{"formula": "zinc orthosilicate phase II", "case": "Cd_Si, 1 in 4", "xc": "PBEsol", "total spin moment ms of the cell [μB]": 1.999, "highest spin moment of any atom [μB]": 0.294}
{"formula": "Cs2PtP2", "sg": "C2/c, No. 15", "case": "Se_P, 1 in 12", "xc": "PBEsol", "total spin moment ms of the cell [μB]": 1, "highest spin moment of any atom [μB]": 0.298}
{"formula": "LaTiP2O8", "sg": "C2, No. 5", "case": "Cl_O (site 4 of 4), 1 in 32", "xc": "r²SCAN", "total spin moment ms of the cell [μB]": 5, "highest spin moment of any atom [μB]": 1.124}
{"formula": "Na2TiTeO6", "sg": "R-3, No. 148", "case": "neutral Ti_Te, 40-atom cell", "xc": "r2SCAN+rVV10", "remark": "doubtful", "total spin moment ms of the cell [μB]": 2}